formula & theory & remark & closest Cu separation at the energetically most favourable adsorption site [Å] & height above the topmost atom of the clean surface at the most stable adsorption site [Å] & Bader charge at the most stable site [e] & absolute Hirshfeld spin moment of the adatom at its most stable site [Bohr magnetons] \\
\hline
a single W adatom on Cu(111) with Ga in a quarter of its top layer & r2SCAN+rVV10 & functionals disagree on its spin; the added element's arrangement is assumed & 2.45 & 1.76 & 0.25 & 3.46 \\